Calculated properties

[PBE] LuBiAl2O6 (R3): E_form = -2.64 eV/atom
[MACE-MPA-0 (machine-learned potential)] GaAlInScO6 (#146): E_form = -2.60 eV/atom
[SevenNet-l3i5+D3(BJ) (machine-learned potential)] zinc-blende tin carbide: E_form = 0.70 eV/atom
[PBE] Ni2Si (Fm-3m): E_form = -0.40 eV/atom [experiment: Ni2Si (anti-PbCl2 type, low-temperature form, Pnma): formation enthalpy = -132 kJ/mol (298 K)]
[LDA] PtSnS4 (#12), 2D form, 1-layer-thick film (remark: doubtful: it includes the strain energy of another functional's geometry): E_form = -0.50 eV/atom
[PBEsol] CdMgS2 (#123): E_form = -0.99 eV/atom
[LAK] Sr4Sb4Bi3P (#107) (remark: doubtful: it includes the strain energy of another functional's geometry): E_form = -0.48 eV/atom
[MACE-MPA-0 (machine-learned potential)] Mg2Zn3CdO6 (Cm): E_form = -1.88 eV/atom
[PBE] Ta3Se3S (Cm): E_form = -0.69 eV/atom
[PBE] Hg4CdSe4Te (#44): E_form = -0.27 eV/atom
[RPBE] MgZnF4 (P-421m) (remark: doubtful: it includes the strain energy of another functional's geometry): E_form = -2.89 eV/atom
[PBEsol] LiGaO2 (I41/amd): E_form = -2.03 eV/atom